{"formula": "aluminum nitride", "case": "Cr_Al, charge 0, spin 3/2, about Cs symmetry, nucleus: Al with 4 N at 1.88 to 1.89 Å, 3.05 Å from the atom with the most spin", "xc": "DD-PBE0 on HSE06 geometries", "aluminum-27 nuclear quadrupole coupling eQV_zz/h [MHz]": 2.11, "local spin population from Voronoi analysis [electrons]": 0.003}
{"formula": "α-aluminium oxide", "case": "(Si_Al–Si_Al) defect complex, charge -1, spin 1/2, about C3 symmetry, nucleus: Al with 6 O at 1.89 to 1.97 Å, 2.85 Å from the atom with the most spin", "xc": "DD-PBE0 on HSE06 geometries", "remark": "this charge is never the stable one", "aluminum-27 nuclear quadrupole coupling eQV_zz/h [MHz]": 1.19, "local spin population from Voronoi analysis [electrons]": 0.047}